Calculated properties

compound; symmetry; case; functional; remark; result
CN6O; Pnma; biaxial ε∥ = +0.75%, (001) plane; rev-vdW-DF2; doubtful; hole effective mass (harmonic mean over directions) 3.500 m_e
SnSb2Se2Te2; I-4m2; -; r2SCAN; -; "a-axis length 6.056 angstrom; lattice parameter c 11.52 angstrom; density ρ 6.095 g/cm^3; mean NN distance 2.935 angstrom"
La6TiNbBi10; P-31m; +0.5% biaxial strain in the (0001) plane; r2SCAN; -; calculated E_gap 0.0 eV
HfZrB4; P6/mmm; biaxial ε∥ = -3%, (10-10) plane; LDA; -; V/N 9 Å3/atom